Calculated properties

When the neutral oxygen vacancy in trigonal SrCuTeO6 [P312] (calculated in a cell of 27 atoms) is calculated with DFT (r2SCAN), the D(E) averaged from about 0.4 eV below to about 0.4 eV above EF is 0.156 states/eV per atom, the spin polarisation near the Fermi level is 50.63 %, the total spin moment per cell is 3 μ_B and the largest on-site spin moment is 1.012 μ_B.
We ran optB88-vdW on cubic ScIrRh6 [Fm-3m] and found that its D(E) averaged from about 0.4 eV below to about 0.4 eV above EF is 0.920 states/eV per atom.
We ran DFT (PBEsol) on trigonal TiTaGe [P31m] and found that its D(E) averaged from about 0.4 eV below to about 0.4 eV above EF is 0.787 states/eV per atom.
When a zinc-for-silver substitution (10-fold site) in triclinic Ag3Sn4 [P-1] (1 in every 15 substituted) is calculated with DFT (r2SCAN), the D(E) averaged from about 0.4 eV below to about 0.4 eV above EF is 0.367 states/eV per atom.